Calculated properties

According to r2SCAN ΔSCF on r2SCAN+rVV10 geometries, a C atom (bonded to H and 2 C; C-C 1.38 to 1.41 Å) of intact adsorbed Pt(MeCp)Me3 on bare GaAs(110) (coverage 0.74 per nm²) (remark: not checked against measurements; partly dissociated, with a bond stretched by over 18%) has a core-level C 1s binding-energy shift (relative to C bonded to H, 2 C and Pt in gaseous Pt(MeCp)Me3, 1.43, 1.43 and 2.33 Å from its heavy neighbours) of -1.14 eV, an initial-state part of the C 1s shift (relative to C bonded to H, 2 C and Pt in gaseous Pt(MeCp)Me3, 1.43, 1.43 and 2.33 Å from its heavy neighbours) of 0.14 eV and a final-state (screening) part of the C 1s shift (relative to C bonded to H, 2 C and Pt in gaseous Pt(MeCp)Me3, 1.43, 1.43 and 2.33 Å from its heavy neighbours) of -1.28 eV. At the RPBE//rev-vdW-DF2 level, the reaction Co(iPr-amd)2(g) + 3 SiH2I2(g) → CoSi2(s) + 2 HiPr-amd(g) + SiI2(g) + 4 HI(g) (HiPr-amd: N,N'-diisopropylacetamidine, iPr-amd: N,N'-diisopropylacetamidinate) (remark: this method missed its lab check, putting depositions too far uphill) shows a ΔE_rxn (electronic) of 0.45 eV, a Gibbs reaction energy at 200 °C, all gases at 1 bar each of -1.61 eV, a Gibbs reaction energy at 300 °C, all gases at 1 bar each of -2.03 eV and a Gibbs reaction energy at 400 °C, all gases at 1 bar each of -2.45 eV. According to r2SCAN molecular dynamics, a primary knock-on oxygen atom in SiO2 (silica) (α-quartz lattice, CN = 2 (Si), N_atoms = 180, T = 0 K, angle of recoil to [10-10] ≈ 3°, to an outward bond vector = 28°, impact parameter b = 0.8 Å for Si at 1.4 Å along the recoil direction) (remark: this method missed its lab check in oxides; from the kinematics of one head-on collision with a free atom) has a minimum xenon ion kinetic energy to reach the recoil threshold for any stable defect of 88.3 eV and a minimum incident electron energy to transfer the threshold displacement energy (any surviving defect) of 207 keV. At the PBEsol on HSE06 geometries level, Sr on Hf's site next to interstitial Cu in monoclinic HfO2 (P21/c) (charge +2, spin 1/2, about C1 symmetry, nucleus: Hf with 7 O at 2.02 to 2.29 Å, 3.93 Å from the atom with the most spin) shows a net unpaired spin inside the atomic Voronoi polyhedron of 0.006 electrons. At the BEEF-vdW on rev-vdW-DF2 geometries level, an ordered monolayer of C6H6O (R-OH → RO* + ½ H2, R = phenyl) on bare Mo(110) (4.09 molecules per nm², 2 per cell) (remark: this kind of calculation missed its lab check; such changes were mostly too negative; a ring has leant over, and binds through its carbons) shows a coating-induced work function change of -0.97 eV. At the r2SCAN+rVV10 level, the ligand transfer F* + SiBr4 → Br* + SiFBr3, which hands Br to a top Al atom (originally bonded to 5 F) on α-AlF3(01-12) at its fivefold site (1.92 nm² cell) (remark: this method missed its lab check on barriers) shows an Ea from the adsorbed state of 0.24 eV, a saddle-point energy relative to the separated reactants of -0.51 eV and a reverse barrier (from the adsorbed state) of 0.18 eV. At the r2SCAN-D4/SMD//B3LYP-D4 level, Si-Si bond oxidation by H2O2 with F⁻ ions in aqueous solution, SiF3-SiH3 cluster model of silicon (3 additional explicit water molecules, 1 M preassociated etchant, stepwise oxidation) (remark: this method missed its lab check) shows a free energy of activation ΔG_act (25 °C, max. rise from reactants or any prior minimum) of 34.5 kJ/mol and a log₁₀(k_TST/s⁻¹) per bond (25 °C, [preassociated etchant] = 1 M) of 6.7. According to LC-ωPBE-D3(BJ)/SMD//B3LYP-D4 with no outer waters, the formation of [Ce(C6H5O3)(H2O)6]²⁺ and 2 H2O from [Ce(H2O)8]³⁺ and C6H5O3⁻ in aqueous solution (ligand, in any protonation state: maltolate) (remark: the same calculation in ωB97M-V/SMD missed its lab check; the method's mean absolute error on like measurements is 10.4 log units) has a log10 of the association constant at 25 °C of 15.5. At the r2SCAN-D4//ωB97X-D3(BJ) level, gaseous Ru(CH3N(CH3)NH)F4 (remark: the quartet is spin-contaminated, so the true gap may be twice this; spin-contaminated; a ground state's spin is unsure) shows an energy of the quartet relative to the doublet of -8.1 kJ/mol. At the r2SCAN+rVV10//rev-vdW-DF2 level, AlH2(CH3)_ads → AlH(CH3)_ads + H_ads on aluminum-terminated Ni2Al3(10-11) (remark: this method puts whole depositions too far uphill) shows a ΔE of reaction with adsorbates at infinite separation of 0.05 eV. According to optB86b-vdW on r2SCAN geometries, substitutional Sb on the N site in hexagonal TaN (tantalum nitride) (P-6m2) (remark: not checked against measurements) has a dissolution energy of Sb with bulk Sb and N2 as reference states of 11.03 eV. At the ωB97X-D3(BJ) level, gaseous MnCp(CO)(SMe2)⁻ (quartet, in loosely held pieces, anion of: carbonyl(cyclopentadienyl)(dimethyl sulfide)manganese) (remark: a ground state's spin is unsure) shows a zero-point energy of 4.552 eV. According to r2SCAN+rVV10 on rev-vdW-DF2 geometries, an ordered monolayer of the alkyne C14H26 (R-C≡CH → RCC* + ½ H2, R = dodecyl) on uncoated NiAl(110) substrate (Γ = 4.33 molecules nm⁻², 1/cell) (remark: not checked against measurements) has a grafting energy per molecule from the vapour onto the ungrafted surface (favourable when negative) of -2.44 eV and a surface work function prior to functionalisation of 4.90 eV. According to RPBE, diffusion of the pair of substitutional F and a vacancy on N sites along the Σ3 (111)[1-10] symmetric tilt grain boundary in rock-salt TiN (remark: not checked against measurements) has a ΔE_seg (reference: same defect in bulk TiN, negative = segregation favored) of -0.28 eV. At the LAK on r2SCAN geometries level, a Ga atom (bonded to 4 O; 3.07 Å from the defect) at an O vacancy holding one H (charge +1; as H on metal; the missing O was bonded to 3 Ga; nearest metals Ga at 2.0 Å, Ga at 2.0 Å, Ga at 2.2 Å, Ga at 3.1 Å and Ga at 3.3 Å) in a-Ga2O3 (remark: such values missed their lab check; a learned potential made the glass) shows a gallium-71 quadrupolar coupling C_Q of -18.9 MHz. At the PBEsol on HSE06 geometries level, substitutional Ag on the Sn site in rutile tin dioxide (P42/mnm) (charge -1, spin 1, about D2h symmetry, nucleus: O with 2 Sn at 2.02 Å and 1 Ag at 2.14 Å, 2.14 Å from the atom with the most spin, mean of 4 alike) shows a Fermi contact hyperfine coupling a_iso of ¹⁷O of -30.1 MHz, an anisotropic part b of the ¹⁷O hyperfine interaction (A∥ = a_iso + 2b) of -14.2 MHz, a nuclear quadrupole coupling constant of ¹⁷O of 7.39 MHz and a net unpaired spin inside the atomic Voronoi polyhedron of 0.178 electrons. At the r2SCAN level, substitutional N on the O site in A-type lanthanum oxide (net magnetization 1 μB (q = 0), 0 μB (q = -1)) (remark: the host also self-traps holes; such energies were too low in their lab check) shows a vertical photoluminescence energy for hole capture at charge -1 of 0.81 eV and a vertical photoionization energy for hole emission from charge state 0 of 2.42 eV. According to r2SCAN, a Ga atom (bonded to 5 O at 1.88 to 2.02 Å) in amorphous In-Ga-Zn oxide (In:Ga:Zn = 1:2:1) (defect-free, quenched sample 8) (remark: such values missed their lab check; a learned potential made the glass) has a gallium-71 quadrupolar coupling C_Q of -15.0 MHz and an asymmetry parameter of the nuclear quadrupole interaction of 0.75. According to r2SCAN+rVV10, ferroelectric orthorhombic (Pca2_1) HfO2 with 1.56% uncompensated oxygen vacancies (per O site) ((001) film, 0% biaxial, Hf32O63 cell, coherent reversal (tetragonal pathway)) (remark: not checked against measurements) has an activation barrier for ferroelectric switching of 85.9 meV per formula unit, an energy difference between the reversed and initial states at fixed dopant positions of 0.0 meV per formula unit and a c-axis spontaneous polarization, half the polarization change on switching of 54.6 μC/cm2. At the r2SCAN ΔSCF on HSE06 geometries level, an O atom (bonded to 1 P at 1.61 Å and 1 Si at 1.63 Å with an angle of 153°; bonded to the added P; 1.8 Å into the amorphous SiO2 from the interface) at a Si dangling bond (backed by two O and one Si) with P in place of the Si (charge 0; 1.5 Å into the amorphous SiO2 from the interface) in a stack of Si(110) with an overlayer of SiO2 (remark: atoms' shifts narrowly missed their lab check; one small model of the interface) shows an O 1s binding energy shift relative to the average inside the defect-free amorphous SiO2 of -0.57 eV. According to PBEsol on r2SCAN+rVV10 geometries, an M-phase (P21/c) Hf0.5Zr0.5O2 (111) film with 6 layers of metal ions and vacuum on both sides (alternating Hf and Zr layers, bare, 2 Gd and 1 V_O per 49 Å² cell with Gd substituted for Hf, dopants in the outermost cation layer) (remark: not checked against measurements) has an E_sol vs. Gd2O3 (bixbyite, consumed) and HfO2 (monoclinic, released) of -0.362 eV per Gd and a change in the vacuum level difference across the slab relative to the undoped slab (surface closer to the dopants minus surface farther away) of -0.34 eV. According to LDA, polar o-Hf0.5Zr0.5O2 co-doped on the cation sublattice with Zn (6.25%) and W (6.25%) (zero external stress, single Hf14Zr14Zn2W2O64 SQS cell, concerted ferroelectric switching by O migration across the cation layers via Pbcm) (remark: the same calculation in r2SCAN+rVV10 missed its lab check; real films switch at far lower fields) has an intrinsic coercive field from the maximum slope of the switching path, forward of 15.6 MV/cm and an intrinsic coercive field from the maximum slope of the switching path, backward of 14.6 MV/cm. At the PBEsol level, the band of the antisymmetric Ge-Si stretch of SiH bonded to two Ge and Si (mixed with the motion of the slab's own bonds; one mode per cell) at the reacting site after the step SiH2* → SiH* + H* (bridging neighbouring atoms of two dimers in one row (Ge and Ge)) on otherwise clean Si(001)-2×1 with a top layer of Ge (cell area 2.4 nm²) (remark: not checked against measurements; the product may have lower forms) shows a per-cell infrared absorption intensity for light polarized normal to the surface of 0.0 km/mol. According to HSE06 on r2SCAN geometries, an In atom (bonded to 6 O at 2.10 to 2.28 Å) (the lower in coupling of 2 such) in a-In2O3 (melt-quench model no. 7, without defects) (remark: such values missed their lab check, which had only other elements; a learned potential made the glass) has a C_Q (e²qQ/h) of ¹¹⁵In of -170 MHz.